Computed values

lutetium copper oxide Lu2CuO4 [I4/mmm, #139]
functional: r²SCAN+U
net moment: 0.0 μB per atom

half-Heusler PtTiGe
functional: r2SCAN meta-GGA
net moment: 0.0 μB per atom

LaPtNbO6 [Pc]
functional: r2SCAN meta-GGA
net moment: 0.0 μB per atom

Rh4Ga2FeMnO12 [P-6m2, #187]
functional: HSE06 hybrid DFT
net moment: 0.0 μB per atom

Cu2TaO4 [P21/c]
functional: r²SCAN+rVV10
net moment: 0.0 μB per atom

Co2ZrSe3 [C2/m]
functional: r²SCAN+rVV10
remark: the magnetic order is undecided
net moment: 0.5 μB per atom

CaNiSnN2 [P21/m]
functional: r2SCAN meta-GGA
remark: the magnetic order is undecided
net moment: 0.1 μB per atom

copper tungsten selenide Cu3WSe5 [C2, #5]
functional: r²SCAN+rVV10
net moment: 0.0 μB per atom

Y2AgCuO4 [P-1]
functional: r2SCAN meta-GGA
net moment: 0.0 μB per atom

strontium scandium titanium oxide Sr3ScTiO6 [R-3c, #167]
functional: r2SCAN meta-GGA
remark: the magnetic order is undecided
net moment: 0.0 μB per atom

zinc scandium nitride Zn3ScN3 [Pnma, #62]
functional: r2SCAN meta-GGA
net moment: 0.0 μB per atom

Sc2V5Co6Sb7 [I-4m2]
functional: DFT (PBEsol)
remark: the magnetic order is undecided
net moment: 0.2 μB per atom

iron tetrafluoride (FeF4) [I41/amd, #141]
functional: r²SCAN+U
net moment: 0.0 μB per atom

Zr6MnRu3Ga2O2 [Imm2]
functional: r2SCAN meta-GGA
net moment: 0.0 μB per atom

Ba2CuZrN3 [P4mm]
functional: r2SCAN meta-GGA
net moment: 0.0 μB per atom

gallium vanadium oxide GaV4O10 [C2/m, #12]
functional: r2SCAN meta-GGA
remark: the magnetic order is undecided
net moment: 0.0 μB per atom